Calculated properties

crystal	space group	functional	result
YNbRh2Bi2	Pmn21	r2SCAN	√⟨u_a²⟩ of Rh at 298 K 0.073 Å; r.m.s. amplitude of vibration of rhodium parallel to the b axis at 298 K 0.074 Å; root-mean-square displacement of rhodium along the c axis at 298 K 0.073 Å; √⟨u_a²⟩ of Bi at 298 K 0.072 Å; r.m.s. amplitude of vibration of bismuth parallel to the b axis at 298 K 0.074 Å; root-mean-square displacement of bismuth along the c axis at 298 K 0.071 Å
Au3CsSe2	P-3m1, trigonal	r²SCAN+rVV10	root-mean-square displacement of cesium along the c axis at 298 K 0.212 Å; 298 K rms displacement ⟨u_⊥c²⟩^(1/2) of cesium atoms 0.181 Å; root-mean-square displacement of gold along the c axis at 298 K 0.178 Å; 298 K rms displacement ⟨u_⊥c²⟩^(1/2) of gold atoms 0.185 Å; root-mean-square displacement of selenium along the c axis at 298 K 0.170 Å; 298 K rms displacement ⟨u_⊥c²⟩^(1/2) of selenium atoms 0.182 Å
MgSeO4	Cmcm, orthorhombic	r2SCAN	√⟨u_a²⟩ of O at 298 K 0.090 Å; r.m.s. amplitude of vibration of oxygen parallel to the b axis at 298 K 0.091 Å; root-mean-square displacement of oxygen along the c axis at 298 K 0.092 Å
Ba2CuO4	I4/mmm	r2SCAN	root-mean-square displacement of barium along the c axis at 298 K 0.073 Å; 298 K rms displacement ⟨u_⊥c²⟩^(1/2) of barium atoms 0.085 Å; root-mean-square displacement of copper along the c axis at 298 K 0.067 Å; 298 K rms displacement ⟨u_⊥c²⟩^(1/2) of copper atoms 0.075 Å; root-mean-square displacement of oxygen along the c axis at 298 K 0.090 Å; 298 K rms displacement ⟨u_⊥c²⟩^(1/2) of oxygen atoms 0.105 Å
TiCa3Sr3S8	R-3m, rhombohedral	r²SCAN+rVV10	root-mean-square displacement of sulfur along the c axis at 298 K 0.089 Å; 298 K rms displacement ⟨u_⊥c²⟩^(1/2) of sulfur atoms 0.090 Å
MgCa3Te4	P4/mmm, tetragonal	r²SCAN+rVV10	root-mean-square displacement of calcium along the c axis at 298 K 0.111 Å; 298 K rms displacement ⟨u_⊥c²⟩^(1/2) of calcium atoms 0.107 Å; root-mean-square displacement of magnesium along the c axis at 298 K 0.125 Å; 298 K rms displacement ⟨u_⊥c²⟩^(1/2) of magnesium atoms 0.247 Å; root-mean-square displacement of tellurium along the c axis at 298 K 0.103 Å; 298 K rms displacement ⟨u_⊥c²⟩^(1/2) of tellurium atoms 0.108 Å
ZrScCuSe4	Imma, orthorhombic	r2SCAN	√⟨u_a²⟩ of Zr at 298 K 0.094 Å; r.m.s. amplitude of vibration of zirconium parallel to the b axis at 298 K 0.102 Å; root-mean-square displacement of zirconium along the c axis at 298 K 0.094 Å; √⟨u_a²⟩ of Se at 298 K 0.092 Å; r.m.s. amplitude of vibration of selenium parallel to the b axis at 298 K 0.093 Å; root-mean-square displacement of selenium along the c axis at 298 K 0.090 Å
Li2UO4	Pnma	r2SCAN	√⟨u_a²⟩ of Li at 298 K 0.140 Å; r.m.s. amplitude of vibration of lithium parallel to the b axis at 298 K 0.158 Å; root-mean-square displacement of lithium along the c axis at 298 K 0.143 Å; √⟨u_a²⟩ of U at 298 K 0.067 Å; r.m.s. amplitude of vibration of uranium parallel to the b axis at 298 K 0.062 Å; root-mean-square displacement of uranium along the c axis at 298 K 0.065 Å
CuTa2O6	P-1	r2SCAN	√⟨u_a²⟩ of O at 298 K 0.094 Å; r.m.s. amplitude of vibration of oxygen parallel to the b axis at 298 K 0.079 Å; root-mean-square displacement of oxygen along the c axis at 298 K 0.082 Å
WCa2SrN4	Pbca, orthorhombic	r2SCAN	√⟨u_a²⟩ of W at 298 K 0.067 Å; r.m.s. amplitude of vibration of tungsten parallel to the b axis at 298 K 0.065 Å; root-mean-square displacement of tungsten along the c axis at 298 K 0.065 Å; √⟨u_a²⟩ of N at 298 K 0.099 Å; r.m.s. amplitude of vibration of nitrogen parallel to the b axis at 298 K 0.100 Å; root-mean-square displacement of nitrogen along the c axis at 298 K 0.100 Å
Co3ZnO7	R-3, rhombohedral	r²SCAN+U	root-mean-square displacement of zinc along the c axis at 298 K 0.077 Å; 298 K rms displacement ⟨u_⊥c²⟩^(1/2) of zinc atoms 0.081 Å; root-mean-square displacement of cobalt along the c axis at 298 K 0.076 Å; 298 K rms displacement ⟨u_⊥c²⟩^(1/2) of cobalt atoms 0.055 Å; root-mean-square displacement of oxygen along the c axis at 298 K 0.085 Å; 298 K rms displacement ⟨u_⊥c²⟩^(1/2) of oxygen atoms 0.071 Å
CrInBaF6	P3m1, trigonal	r²SCAN+U	root-mean-square displacement of fluorine along the c axis at 298 K 0.141 Å; 298 K rms displacement ⟨u_⊥c²⟩^(1/2) of fluorine atoms 0.133 Å
TiZr3Sr4O12	P-1, triclinic	r2SCAN	√⟨u_a²⟩ of Ti at 298 K 0.069 Å; r.m.s. amplitude of vibration of titanium parallel to the b axis at 298 K 0.068 Å; root-mean-square displacement of titanium along the c axis at 298 K 0.082 Å; √⟨u_a²⟩ of O at 298 K 0.089 Å; r.m.s. amplitude of vibration of oxygen parallel to the b axis at 298 K 0.097 Å; root-mean-square displacement of oxygen along the c axis at 298 K 0.096 Å
Ba4CoRe2O12	R-3m	r²SCAN+U	root-mean-square displacement of barium along the c axis at 298 K 0.088 Å; 298 K rms displacement ⟨u_⊥c²⟩^(1/2) of barium atoms 0.081 Å; root-mean-square displacement of cobalt along the c axis at 298 K 0.077 Å; 298 K rms displacement ⟨u_⊥c²⟩^(1/2) of cobalt atoms 0.071 Å; root-mean-square displacement of rhenium along the c axis at 298 K 0.064 Å; 298 K rms displacement ⟨u_⊥c²⟩^(1/2) of rhenium atoms 0.060 Å
ScCuS2	C2/m, monoclinic	r2SCAN	√⟨u_a²⟩ of Cu at 298 K 0.098 Å; r.m.s. amplitude of vibration of copper parallel to the b axis at 298 K 0.106 Å; root-mean-square displacement of copper along the c axis at 298 K 0.124 Å; √⟨u_a²⟩ of Sc at 298 K 0.089 Å; r.m.s. amplitude of vibration of scandium parallel to the b axis at 298 K 0.081 Å; root-mean-square displacement of scandium along the c axis at 298 K 0.083 Å
Pb2O3	P21/c, monoclinic	r2SCAN	√⟨u_a²⟩ of Pb at 298 K 0.094 Å; r.m.s. amplitude of vibration of lead parallel to the b axis at 298 K 0.085 Å; root-mean-square displacement of lead along the c axis at 298 K 0.092 Å; √⟨u_a²⟩ of O at 298 K 0.109 Å; r.m.s. amplitude of vibration of oxygen parallel to the b axis at 298 K 0.100 Å; root-mean-square displacement of oxygen along the c axis at 298 K 0.108 Å